Calculated properties

AsGeSe (100) (C2/m), Se termination above As; r²SCAN+rVV10; cleavage energy per unit area: 23.6 meV/Å²; mean in-plane tensile surface stress: -0.1 N/m